We ran r2SCAN+U+rVV10 on FeGe2F6 (C2/c, #15) and found that its mean Bader charge on iron atoms is 1.60 e, its mean Bader charge on germanium atoms is 1.51 e and its mean Bader charge on fluorine atoms is -0.77 e.
When NaMgGaF6 (P-31c) is calculated with r2SCAN, the mean Bader charge on sodium atoms is 0.92 e, the mean Bader charge on magnesium atoms is 1.79 e, the mean Bader charge on gallium atoms is 2.19 e and the mean Bader charge on fluorine atoms is -0.82 e.
When Zn3Ag2 (R-3m, #166) is calculated with r2SCAN, the mean Bader charge on silver atoms is -0.18 e and the mean Bader charge on zinc atoms is 0.12 e.
When Cr2Lu2C3 (C2/m, #12) is calculated with r2SCAN, the mean Bader charge on lutetium atoms is 1.70 e, the mean Bader charge on chromium atoms is 0.98 e and the mean Bader charge on carbon atoms is -1.78 e.
When Bi2Au3Cs3 (R-3m, #166) is calculated with r2SCAN+rVV10, the mean Bader charge on cesium atoms is 0.73 e, the mean Bader charge on gold atoms is -0.52 e and the mean Bader charge on bismuth atoms is -0.32 e.
We ran r2SCAN+rVV10 on NbAgCs2S4 (Fddd, #70) and found that its mean Bader charge on cesium atoms is 0.83 e, its mean Bader charge on silver atoms is 0.29 e, its mean Bader charge on niobium atoms is 1.88 e and its mean Bader charge on sulfur atoms is -0.96 e.
When Sr3Sb2O (Pbam, #55) is calculated with r2SCAN+rVV10, the mean Bader charge on strontium atoms is 1.44 e, the mean Bader charge on antimony atoms is -1.40 e and the mean Bader charge on oxygen atoms is -1.52 e.
When CaSr2Te3 (P-3m1, #164) is calculated with r2SCAN+rVV10, the mean Bader charge on strontium atoms is 1.48 e, the mean Bader charge on calcium atoms is 1.49 e and the mean Bader charge on tellurium atoms is -1.48 e.
We ran r2SCAN+rVV10 on Ba2OTe (Cmcm, #63) and found that its mean Bader charge on barium atoms is 1.44 e, its mean Bader charge on oxygen atoms is -1.47 e and its mean Bader charge on tellurium atoms is -1.41 e.
When K2Fe2O9As2 (Pnma, #62) is calculated with r2SCAN+U, the mean Bader charge on potassium atoms is 0.89 e, the mean Bader charge on iron atoms is 1.97 e, the mean Bader charge on arsenic atoms is 2.80 e and the mean Bader charge on oxygen atoms is -1.26 e.
We ran r2SCAN on LaPd5P2 (Immm) and found that its mean Bader charge on lanthanum atoms is 1.69 e, its mean Bader charge on palladium atoms is -0.23 e and its mean Bader charge on phosphorus atoms is -0.28 e.
When LiZrP (I4/mmm) is calculated with r2SCAN, the mean Bader charge on lithium atoms is 0.83 e, the mean Bader charge on zirconium atoms is 1.24 e and the mean Bader charge on phosphorus atoms is -2.07 e.
When HfPt5Al (P4/mmm) is calculated with r2SCAN, the mean Bader charge on hafnium atoms is 2.01 e, the mean Bader charge on platinum atoms is -0.85 e and the mean Bader charge on aluminum atoms is 2.22 e.
When barium hexafluoroarsenate (P-1, #2) is calculated with r2SCAN+rVV10, the mean Bader charge on barium atoms is 1.80 e, the mean Bader charge on arsenic atoms is 3.26 e and the mean Bader charge on fluorine atoms is -0.69 e.
When VMo2Cr (F-43m) is calculated with r2SCAN, the mean Bader charge on vanadium atoms is 0.69 e, the mean Bader charge on molybdenum atoms is -0.39 e and the mean Bader charge on chromium atoms is 0.08 e.
We ran r2SCAN+U on CoCd2SrF8 (P2/m, #10) and found that its mean Bader charge on strontium atoms is 1.71 e, its mean Bader charge on cadmium atoms is 1.53 e, its mean Bader charge on cobalt atoms is 1.57 e and its mean Bader charge on fluorine atoms is -0.79 e.
We ran r2SCAN+rVV10 on InTmBa2Se5 (Cmc21, #36) and found that its mean Bader charge on barium atoms is 1.46 e, its mean Bader charge on thulium atoms is 1.90 e, its mean Bader charge on indium atoms is 1.10 e and its mean Bader charge on selenium atoms is -1.18 e.
We ran r2SCAN+rVV10 on UInTl2Te4 (P2/m, #10) and found that its mean Bader charge on thallium atoms is 0.46 e, its mean Bader charge on indium atoms is 0.84 e, its mean Bader charge on uranium atoms is 1.71 e and its mean Bader charge on tellurium atoms is -0.87 e.
We ran r2SCAN+U on Cu2F3 (Imm2, #44) and found that its mean Bader charge on copper atoms is 1.12 e and its mean Bader charge on fluorine atoms is -0.75 e.
We ran r2SCAN on Sn3PdLa2 (Cm, #8) and found that its mean Bader charge on lanthanum atoms is 1.36 e, its mean Bader charge on palladium atoms is -1.01 e and its mean Bader charge on tin atoms is -0.57 e.
We ran r2SCAN on SnAuMg6 (P4/mmm, #123) and found that its mean Bader charge on magnesium atoms is 1.28 e, its mean Bader charge on gold atoms is -4.53 e and its mean Bader charge on tin atoms is -3.16 e.
We ran r2SCAN on ordered CaAg2Ga0.5Al1.5 (P-4m2, #115) and found that its mean Bader charge on calcium atoms is 1.42 e, its mean Bader charge on silver atoms is -1.43 e, its mean Bader charge on gallium atoms is -0.10 e and its mean Bader charge on aluminum atoms is 0.99 e.
We ran r2SCAN on Eu2LiGe3 (Pnnm, #58) and found that its mean Bader charge on lithium atoms is 0.85 e, its mean Bader charge on europium atoms is 1.29 e and its mean Bader charge on germanium atoms is -1.14 e.
We ran r2SCAN+rVV10 on Hf2PaSe6 (C2/m, #12) and found that its mean Bader charge on protactinium atoms is 2.04 e, its mean Bader charge on hafnium atoms is 2.07 e and its mean Bader charge on selenium atoms is -1.03 e.